Calculated properties

cubic PbS(100)/rhombohedral KHoS2(10-14) junction by r2SCAN+rVV10 → work of separation 0.892 J/m², shortest distance across 2.76 Å, interface dipole 0.375 eV
orthorhombic Ca2SnO4(010)/monoclinic ScAl3N4(010) [wurtzite (11-20)] junction by r2SCAN+rVV10 → work of separation 2.22 J/m², shortest distance across 1.78 Å, interface dipole -0.479 eV
P4/nmm ThOS(001) on F-43m InP(110) by r2SCAN+rVV10 → work of separation 0.827 J/m², shortest distance across 2.60 Å, interface dipole -0.0702 eV
hexagonal WC(10-10)/hexagonal Hf(10-11) junction by r2SCAN+rVV10 → work of separation 5.43 J/m², shortest distance across 2.16 Å, contact potential 1.50 eV